Calculated properties

| compound | system | functional | remark | result |
|---|---|---|---|---|
| 4H-silicon carbide | Zn dopant on a C site ($\mathrm{Zn_{C}}$), 4H polytype, carbon h site, -1 charge state with 1 unpaired spin, defect density 1e20 cm⁻³, without electron-phonon scattering | HSE06 (partly with r²SCAN force constants) + T-matrix and Boltzmann transport | the same calculation in r2SCAN missed its lab check on dopants that give free carriers; the defect's scattering is probably a little low; leaves out scattering by the defect's spin or reorientation; rough, as its electronic state depends on the k-points | average phonon-defect scattering rate at 2 THz 16 ns⁻¹; average phonon-defect scattering rate at 3 THz 400 ns⁻¹; average phonon-defect scattering rate at 4 THz 110 ns⁻¹; average phonon-defect scattering rate at 6 THz 230 ns⁻¹; average phonon-defect scattering rate at 8 THz 200 ns⁻¹; average phonon-defect scattering rate at 12 THz 160 ns⁻¹ |
| diamond (C) | manganese on a lattice site, charge -1, no free-carrier scattering, 1e20 defects/cm³ | PBEsol (partly with r²SCAN force constants) + T-matrix and Boltzmann transport | the same calculation in r2SCAN missed its lab check on dopants that give free carriers; from a small supercell, whose images affect the defect strongly | average phonon-defect scattering rate at 4 THz 1.2 ns⁻¹; average phonon-defect scattering rate at 6 THz 14 ns⁻¹; average phonon-defect scattering rate at 8 THz 460 ns⁻¹; average phonon-defect scattering rate at 12 THz 80 ns⁻¹; average phonon-defect scattering rate at 16 THz 130 ns⁻¹; average phonon-defect scattering rate at 24 THz 100 ns⁻¹ |